First-principles data

| Crystal | Case | Functional | Remark | Quantum zero-point correction to the diffusion activation energy [eV] |
|---|---|---|---|---|
| one sulfur atom introduced into the amorphous TaN structure | mean over cells | DFT (r2SCAN) | not checked against measurements; the glass itself settled at a site, which makes this unsure; the glass itself settled at a saddle, which makes this unsure; a most stable site has a host atom moved to another place, and a lower one may have been missed; one hop may have a higher saddle; leaves out a cell with no converged saddle; a learned potential made the glass | 0.00 |